First-principles data

ordered Cd0.2Zn0.8Te (010) surface in Cm, 4.3 Å film; r²SCAN; calculated energy gap 2.72 eV
ordered Hf0.5Zr0.5S2 in Cm; HSE06+D3(BJ); calculated energy gap 1.79 eV
FeSN in Pmn21; HSE03; calculated energy gap 0.00 eV
CsCl2 (010) surface in C2/m, 7.1 Å film; HSE06; calculated energy gap 2.23 eV
SrNiO3 (10-10) surface in P63mc, 9.3 Å film; r2SCAN+rVV10; calculated energy gap 1.66 eV
CaF2 in Fm-3m, (311) surface, 11.5 Å film; HISS; calculated energy gap 8.52 eV [expt.: bulk CaF2 (Fm-3m): band gap 12.1 eV]
Pd4AuSnAs2 in Immm; r²SCAN (remark: doubtful: it relaxed to a cell whose proportions differ from the given one's by over 8%); calculated energy gap 0.00 eV
CoPd5 in Cmmm; PBEsol+DMFT; calculated energy gap 0.00 eV
V2NiSi2 in C2/m; r²SCAN; calculated energy gap 0.00 eV
BaSr3O3 in R3m; GW (G0W0@HSE06); calculated energy gap 1.02 eV
Ti3Ru in Cmcm; PBEsol; calculated energy gap 0.00 eV
V4Mo, (0001) film, about 9 Å thick ({111} on the underlying cubic axes), with Ta for the outermost V; LDA; calculated energy gap 0.00 eV
RhNi4 (110) surface in I4/m, 11.9 Å film; HSE06; calculated energy gap 0.00 eV
Mg2GaAlIn2O8 in Cm; LAK; calculated energy gap 2.83 eV
CoPTe (100) surface in Pmn21, 5.4 Å film; HSE06 (remark: doubtful); calculated energy gap 0.50 eV
Hf2SnS6 in P-31m, sheet, 1 layer; LDA; calculated energy gap 0.69 eV
Fe2Co (11-20) surface in P-6m2, 6.1 Å film; HSEsol; calculated energy gap 0.00 eV
Hf3NbAl2C2 in P3m1, (11-20) surface, 4.8 Å film; HISS; calculated energy gap 0.00 eV
Ir2CoZn (110) surface in P4mm, 7.6 Å film; r²SCAN; calculated energy gap 0.00 eV
CdBiO3 in R3; GW (G0W0@PBEsol); calculated energy gap 1.67 eV
In3Ga2P4Sb in R3m, (11-20) surface, 4.1 Å film; N12-SX; calculated energy gap 2.32 eV
Sr2Pd6Sn in C2/m; HSE06; calculated energy gap 0.00 eV
Ca2MoO5 (100) surface in C2, 4.3 Å film; r²SCAN; calculated energy gap 3.21 eV
BaIrGe (100) surface in P4/nmm, 8.4 Å film; HSE06; calculated energy gap 0.00 eV
PbGe3Si14C2 in Pm; HSE06; calculated energy gap 0.00 eV
MgScNi, (001) film, about 8 Å thick (on the ordered crystal's own axes), with Cd for the outermost Mg; HSEsol+SOC; calculated energy gap 0.00 eV
Fr2VOF5 (100) surface in I4mm, 6.3 Å film; r²SCAN; calculated energy gap 3.37 eV
AuSn2Sb in R3m; r2SCAN+rVV10; calculated energy gap 0.00 eV
Hf2NiSi2 in P4/mbm; LDA; calculated energy gap 0.00 eV
LaAu2GaSi in P4/nmm, (100) surface, 4.3 Å film; HSE06; calculated energy gap 0.00 eV
LiSrP in Pnma; evGW@r2SCAN; calculated energy gap 2.32 eV
ZrSnO4 (001) surface in C2/c, 5.7 Å film; LDA; calculated energy gap 1.71 eV